Calculated properties

Within DFT-LDA, Br replacing Te (Br_Te) in rhombohedral ZnSb2Te (R3m, no. 160) (substituted fraction x = 1/7) (remark: doubtful: it includes the strain energy of another functional's geometry) is found to have a substitution energy of -0.37 eV.
Cd substituting for Ta (site 1 of 2) in 4Hc-TaSe2 (P63mc) (1 in 12) was studied in BEEF-vdW, where its density of states within about 0.4 eV of the Fermi level equals 0.636 states/eV per atom.
Within GGA-PBEsol, tetragonal PdAu6 (P4/mmm, no. 123) is found to have a density of states within about 0.4 eV of the Fermi level of 0.307 states/eV per atom.
A two-dimensional crystal of monoclinic VCdI4 (C2/m, no. 12) (2-layer slab) was studied in v2-sregTM, where its magnetic moment equals 0.50 μB/atom.
MgHfTiO5 (Cmc21) was studied in SevenNet-0 (machine-learned potential), where its bulk modulus equals 148 GPa.
A neutral vacant Ni site (Va_Ni) (site 2 of 3) in orthorhombic PtNi3 (Cmmm, no. 65) (calculated in a cell of 32 atoms) was studied in GAM, where its density of states within about 0.4 eV of the Fermi level equals 1.425 states/eV per atom, its spin polarisation near the Fermi level equals -74.78 %, its net spin moment of the cell equals 20.07 μB and its largest spin moment on one atom equals 0.808 μB.
Within vdW-DF3-opt1, Ag replacing Ta (Ag_Ta) in 211 MAX phase Ta2AlC (substituted fraction x = 1/16) (remark: doubtful: it includes the strain energy of another functional's geometry) is found to have a substitution energy of 3.23 eV.
Within r2SCAN meta-GGA, Sn replacing Sb (Sn_Sb) (site 2 of 3) in orthorhombic Ba2PdCu3Sb4 (C222, no. 21) (substituted fraction x = 1/12) is found to have a density of states within about 0.4 eV of the Fermi level of 0.379 states/eV per atom.
Si replacing As (Si_As) in cubic Ti4As3 (I-43d, no. 220) (substituted fraction x = 1/12) was studied in DFT-LDA, where its density of states within about 0.4 eV of the Fermi level equals 0.800 states/eV per atom.
Within HSE06+D3(BJ), Ca replacing Sb (Ca_Sb) in tetradymite-type Sb2SeTe2 (R-3m, no. 166) (substituted fraction x = 1/14) (remark: doubtful) is found to have a substitution energy of -3.11 eV.
Within GGA-PBEsol, C replacing N (C_N) in tetragonal BZrN2Cl (I-4m2, no. 119) (substituted fraction x = 1/10) is found to have a net spin moment of the cell of 0.999 μB and a largest spin moment on one atom of 0.302 μB.
MgBeZn2Te4 (P3m1) was studied in MACE-MPA-0 (machine-learned potential), where its elastic constant C44 equals 15.80 GPa, its Poisson's ratio (Hill average) equals 0.314, its longitudinal speed of sound in a polycrystal equals 3.900 km/s, its transverse speed of sound in a polycrystal equals 2.032 km/s and its elastic Debye temperature equals 219.6 K.